{"compound": "D019 WCo3", "method": "PBE", "formation enthalpy [eV atom⁻¹]": -0.09}
{"compound": "cubic magnesium nickel germanide MgNi2Ge", "space_group": "Fm-3m, no. 225", "method": "r²SCAN", "density [g/cm^3]": 7.14, "ΔE vs. competing phases [meV per atom]": 115, "atomization energy per atom [eV atom⁻¹]": 3.97, "density of states at the Fermi energy [per eV per atom]": 0.51}
{"compound": "rhombohedral potassium ruthenium chloride K3Ru2Cl9", "space_group": "R3, no. 146", "method": "r2SCAN+U", "calculated VBM–CBM gap [eV]": 0.51}
{"compound": "rhombohedral copper iron oxide CuFe3O6", "space_group": "R32, no. 155", "method": "r²SCAN", "density [g/cm^3]": 5.50, "ΔE vs. competing phases [meV per atom]": 55, "atomization energy per atom [eV atom⁻¹]": 4.86}
{"compound": "monoclinic lithium europium iridium oxide LiEu2IrO6", "space_group": "P21/c, no. 14", "method": "PBE", "calculated VBM–CBM gap [eV]": 0.00}
{"compound": "orthorhombic potassium sulfide K2S3", "space_group": "Cmc21, no. 36", "system": "start: r²SCAN", "method": "G0W0@r2SCAN", "minimum direct gap from r²SCAN-based G₀W₀ [eV]": 3.35, "r2SCAN-based G0W0 direct–fundamental gap difference [eV]": 0.05}
{"compound": "LuSc3O6", "space_group": "R3", "method": "HSE06", "magnetization M [μB/atom]": 0.00}
{"compound": "Ni6CoO8", "space_group": "Immm", "method": "r²SCAN", "max. atomic moment [μ_B]": 2.52, "saturation magnetization [T]": 0.08, "lowest energy among non-FM spin configurations, referenced to FM [meV per magnetic atom]": -160}
{"compound": "tetragonal MgNbAu2Sn2 intermetallic", "space_group": "I-42d, no. 122", "method": "r²SCAN", "formation enthalpy [eV atom⁻¹]": -0.19}
{"compound": "Pb2TiO6", "space_group": "P42/mnm", "method": "r²SCAN", "density [g/cm^3]": 8.07, "ΔE vs. competing phases [meV per atom]": 45, "atomization energy per atom [eV atom⁻¹]": 4.75}
{"compound": "BiTeF", "space_group": "R-3m", "method": "r2SCAN+rVV10", "formation enthalpy [eV atom⁻¹]": -1.25}
{"compound": "monoclinic SrHf2O4F2", "space_group": "C2/c, no. 15", "method": "r2SCAN+rVV10", "formation enthalpy [eV atom⁻¹]": -3.92}
{"compound": "triclinic silver calcium fluoride AgCaF5", "space_group": "P-1, no. 2", "method": "r²SCAN", "gravimetric Li capacity (1.5 V lower cut-off) [mAh/g]": 331, "volume expansion on discharge to 1.5 V vs. Li metal [%]": 3}
{"compound": "CaCoRu2B2", "space_group": "Cmmm", "method": "PBE", "max. atomic moment [μ_B]": 0.42, "saturation magnetization [T]": 0.00, "abs(P(EF)) [%]": 0.0, "lowest energy among non-FM spin configurations, referenced to FM [meV per magnetic atom]": -2}
{"compound": "monoclinic Sb2C6AsF9", "space_group": "Pm, no. 6", "method": "r2SCAN+rVV10", "mean atomic volume [Å³/atom]": 13.9}
{"compound": "orthorhombic cesium manganese gallium oxide CsMn2GaO6", "space_group": "Cmcm, no. 63", "method": "r2SCAN+U", "density [g/cm^3]": 4.38, "ΔE vs. competing phases [meV per atom]": -55}
{"compound": "tetragonal cesium lithium vanadium fluoride Cs2LiVF6", "space_group": "I4/mmm, no. 139", "method": "r2SCAN+rVV10", "shear modulus G [GPa]": 16, "Young's modulus of elasticity [GPa]": 42}
{"compound": "monoclinic NaBa2InO2(O2)2", "space_group": "C2, no. 5", "method": "r²SCAN", "magnetization M [μB/atom]": 0.00}
{"compound": "trigonal manganese cobalt antimonide MnCoSb2", "space_group": "P-3m1, no. 164", "method": "r²SCAN", "magnetization M [μB/atom]": 1.09}
{"compound": "orthorhombic Zr2NbMo intermetallic", "space_group": "Cmmm, no. 65", "system": "treated as non-magnetic", "method": "r²SCAN", "formation enthalpy [eV atom⁻¹]": 0.14}
{"compound": "tetragonal KN3", "method": "HSE06", "calculated direct band gap [eV]": 5.53}
{"compound": "monoclinic rubidium sodium titanium oxide RbNaTiO3", "space_group": "C2/c, no. 15", "method": "r2SCAN+rVV10", "shear modulus G [GPa]": 23, "Young's modulus of elasticity [GPa]": 62}
{"compound": "MnCoPt2", "space_group": "I-4m2", "method": "r2SCAN+rVV10", "formation enthalpy [eV atom⁻¹]": -0.34}
{"compound": "rhombohedral zinc manganese titanium oxide ZnMnTi2O6", "space_group": "R3, no. 146", "method": "r²SCAN", "mean atomic volume [Å³/atom]": 10.5}